Formula, Space group, Functional, Calculated fundamental gap including spin–orbit effects [eV]
Sc10Si3Sb3, P-62m, DFT (r2SCAN), 0.00
Ce2IrPdGe4, Amm2, DFT (r2SCAN), 0.00